First-principles data

- Ga$_{2}$AlIn$_{3}$As$_{6}$ (space group P31m): PBEsol theoretical electronic band gap 0.00 eV
- inverse perovskite SnCa$_{3}$O: PBE0 theoretical electronic band gap 0.79 eV
- Cs3CoBr5 (space group I4/mcm), +1% biaxial strain in the (001) plane: rSCAN theoretical electronic band gap 2.13 eV
- SiGe (space group Cm), +4.5% shear deformation between [010] and [001]: optB88-vdW theoretical electronic band gap 0.29 eV [experiment: Si0.5Ge0.5 (alloy, amorphous): optical gap 1.43 eV (film, hydrogenated a-Si,Ge:H, about 50 at.% Ge, magnetron sputtered, Tauc plot)]
- MoHfO$_{5}$ (space group Pm): r2SCAN theoretical electronic band gap 0.81 eV
- PtNiFe$_{2}$B$_{4}$ (space group Pm): r2SCAN theoretical electronic band gap 0.00 eV
- MoWSi$_{4}$ (space group P2), under biaxial strain of +3% in the (001) plane, other dimensions fixed: revPBE theoretical electronic band gap 0.00 eV
- tetragonal potassium trifluorochromate(II): PBEsol theoretical electronic band gap 0.00 eV